Calculated properties

Cu$_{2}$CaSr$_{3}$O$_{6}$ (Cm, monoclinic)
functional: r2SCAN
electron effective mass: 2.00 m_e

ZnSrAsH (P4/nmm, tetragonal)
functional: r2SCAN
electron effective mass: 0.23 m_e